compound  symmetry  expt.  method  result
Ta5Cr  C2/m  -  PET-OMat-S (machine-learned potential)  shear modulus (Hill average) 39.52 GPa; Young's modulus (Hill average) 111.0 GPa; Poisson's ratio (Hill average) 0.404; longitudinal speed of sound in a polycrystal 3.999 km/s; transverse speed of sound in a polycrystal 1.603 km/s; elastic Debye temperature 209.3 K
CdTe  -  shear modulus 14.2 GPa, Young's modulus 36.52 GPa (cubic), C11 53.3 GPa (cubic, single crystal, 300 K, ultrasonic or resonance frequency), C12 36.5 GPa (zinc blende), C44 20.4 GPa (cubic), Poisson's ratio 0.41 (zincblende)  PET-OMAD-S (machine-learned potential)  shear modulus (Hill average) 13.58 GPa; Young's modulus (Hill average) 36.66 GPa; elastic constant C11 51.54 GPa; elastic constant C12 35.43 GPa; elastic constant C44 19.25 GPa; Poisson's ratio (Hill average) 0.350
SrCa2LaRh  No. 123  -  PET-OMat-S (machine-learned potential)  shear modulus (Hill average) 16.99 GPa; Young's modulus (Hill average) 42.41 GPa; elastic constant C11 47.79 GPa; elastic constant C12 12.01 GPa; elastic constant C13 17.94 GPa; elastic constant C33 66.02 GPa
MgCd3SeS3  No. 38  -  MACE-MPA-0 (machine-learned potential)  shear modulus (Hill average) 14.42 GPa; Young's modulus (Hill average) 39.36 GPa; highest zone-centre vibration of the computed cell 281.3 cm⁻¹; Poisson's ratio (Hill average) 0.364; longitudinal speed of sound in a polycrystal 4.008 km/s; transverse speed of sound in a polycrystal 1.851 km/s
Hg2Zn2Se3Te  P-4m2  -  GGA-PBEsol  shear modulus (Hill average) 16.93 GPa; Young's modulus (Hill average) 46.03 GPa; elastic constant C11 82.88 GPa; elastic constant C12 33.49 GPa; elastic constant C13 46.91 GPa; elastic constant C33 69.93 GPa
SnPb3SSe3  No. 25  -  PET-OMat-S (machine-learned potential)  shear modulus (Hill average) 17.79 GPa; Young's modulus (Hill average) 46.67 GPa; highest zone-centre vibration of the computed cell 178.2 cm⁻¹; Poisson's ratio (Hill average) 0.312; longitudinal speed of sound in a polycrystal 3.004 km/s; transverse speed of sound in a polycrystal 1.571 km/s
Cs3K3TeS2Se3  R3  -  HISS  shear modulus (Hill average) 7.27 GPa; Young's modulus (Hill average) 18.68 GPa; elastic constant C11 26.37 GPa; elastic constant C12 13.79 GPa; elastic constant C13 7.77 GPa; elastic constant C33 21.51 GPa
MoFe2GaN  No. 123  -  SevenNet-l3i5 (machine-learned potential)  shear modulus (Hill average) 74.96 GPa; Young's modulus (Hill average) 204.9 GPa; elastic constant C11 368.6 GPa; elastic constant C12 235.7 GPa; elastic constant C13 182.1 GPa; elastic constant C33 375.5 GPa
Pd5SnAs  No. 123  -  PET-MAD-S 1.6 (machine-learned potential)  shear modulus (Hill average) 45.11 GPa; Young's modulus (Hill average) 122.0 GPa; elastic constant C11 181.4 GPa; elastic constant C12 125.3 GPa; elastic constant C13 108.8 GPa; elastic constant C33 193.0 GPa
BaLaZn3In  No. 156  -  MACE-MPA-0 (machine-learned potential)  shear modulus (Hill average) 21.25 GPa; Young's modulus (Hill average) 53.28 GPa; highest zone-centre vibration of the computed cell 149.7 cm⁻¹; Poisson's ratio (Hill average) 0.254; longitudinal speed of sound in a polycrystal 3.306 km/s; transverse speed of sound in a polycrystal 1.899 km/s
Be3RuTi4  No. 229  -  PET-OMAD-S (machine-learned potential)  shear modulus (Hill average) 60.69 GPa; Young's modulus (Hill average) 159.7 GPa; highest zone-centre vibration of the computed cell 499.1 cm⁻¹; energy of mixing from BeTi and RuTi in the Pm-3m structure 53.25 meV/atom; Poisson's ratio (Hill average) 0.316; longitudinal speed of sound in a polycrystal 6.648 km/s
ZnSc2SnN4  No. 82  -  MACE-MPA-0+D3(BJ) (machine-learned potential)  shear modulus (Hill average) 37.67 GPa; Young's modulus (Hill average) 102.9 GPa; elastic constant C11 149.6 GPa; elastic constant C12 107.8 GPa; elastic constant C13 115.7 GPa; elastic constant C33 188.0 GPa